r2SCAN+rVV10, quasi-harmonic to first order gives pilsenite (Bi₄Te₃) a r²SCAN mean coefficient of linear thermal expansion (CLTE) between 300 and 1000 K of 13.7 ppm/°C, an α_V B_T (300 K, r²SCAN) of 1.32 MPa/K, a r2SCAN-calculated mean Grüneisen constant at 300 K of 1.13 and an average linear CTE at 300 K (r2SCAN) of 13.6 ppm/°C.
r2SCAN+rVV10, quasi-harmonic to first order predicts that α-SnO has a r²SCAN mean coefficient of linear thermal expansion (CLTE) between 300 and 1000 K of 17.9 ppm/°C, an α_V B_T (300 K, r²SCAN) of 1.60 MPa/K, a r2SCAN-calculated mean Grüneisen constant at 300 K of 0.77 and an average linear CTE at 300 K (r2SCAN) of 17.2 ppm/°C.